Compound & Symmetry & Case & measured & Functional & Remark & Formation energy [eV] \\
\hline
NbVC & P3m1 & neutral V-on-Nb antisite, 27-atom cell, from the pure elements & - & PET-MAD-S 1.6 (machine-learned potential) & - & 0.06 \\
AuIn$_4$ & I4/mmm & $\mathrm{Va_{In}}^{0}$ defect (12-fold site), In-rich environment, 25 atoms per supercell & - & DFT-PBEsol & doubtful & 0.31 \\
Ta2O2F3 & C2/c & neutral F vacancy (site 1 of 2), 28-atom cell, from the pure elements & - & SevenNet-l3i5 (machine-learned potential) & - & 5.57 \\
K (potassium) & Fm-3m & $\mathrm{Va_{K}}^{0}$ defect, 27-atom supercell, elemental reference states & K (bcc, Im-3m): vacancy formation energy = 0.34 eV & DFT-PBEsol & - & 0.31 \\
TiTaNbC$_3$ & I4mm & $\mathrm{Ti_{Nb}}^{0}$ defect, 30-atom supercell, elemental reference states & - & DFT-PBE & - & -0.67 \\
ordered In$_{0.5}$Al$_{0.5}$N & R-3m & $\mathrm{Li_{i}}^{0}$ defect, (0001) biaxial strain ε = -0.5% (indexed on the ordered crystal's axes), 28 atoms per cell, elemental reference states & - & DFT-PBEsol & doubtful & 3.21 \\
HfZr3O8 & Amm2 & neutral O vacancy (site 3 of 6), 24-atom cell, from the pure elements & - & DFT-PBE & - & 5.85 \\
Ga4PAs3 & Pmm2 & neutral As-on-P antisite, 32-atom cell, from the pure elements & - & DFT-PBEsol & doubtful & 0.16 \\
Ga4TeSe3 & P3m1 & neutral Se vacancy (site 2 of 3), 32-atom cell, from the pure elements & - & r2SCAN+D3(BJ) & doubtful & 3.50 \\
W$_2$MoSi$_6$ & C2/m & $\mathrm{Va_{Si}}^{0}$ defect (next to 2 Mo, 5 Si and 3 W), 27-atom supercell, elemental reference states & - & PET-OMat-S (machine-learned potential) & - & 2.25 \\
FePtNi$_6$ & P4/mmm & $\mathrm{Ni_{Pt}}^{0}$ defect, 32-atom supercell, elemental reference states & - & DFT-PBE & - & 0.34 \\
TiTaSi$_4$ & Amm2 & $\mathrm{Va_{Ti}}^{0}$ defect, 30-atom supercell, elemental reference states & - & DFT (LDA) & doubtful: it includes the strain energy of another functional's geometry & 2.37 \\
CuZnO$_2$ & P3m1 & $\mathrm{Zn_{Cu}}^{0}$ defect (site 3 of 3), 48-atom supercell, elemental reference states & - & MACE-MPA-0 (machine-learned potential) & - & -1.83 \\
TiWN$_2$ & Cm & $\mathrm{Va_{Ti}}^{0}$ defect (site 1 of 2), 24-atom supercell, elemental reference states & - & vdW-DF-C09 & doubtful: it includes the strain energy of another functional's geometry & 4.18 \\
ZrTi4N5 & C2/m & neutral N vacancy (next to 6 Ti), 30-atom cell, from the pure elements & - & PET-OMAD-S (machine-learned potential) & - & 2.88 \\
ordered Ge$_{0.25}$Si$_{0.75}$O$_2$ & Cmmm & $\mathrm{Va_{O}}^{0}$ defect (site 2 of 3), 24-atom supercell, elemental reference states & - & DFT-PBE & - & 4.94 \\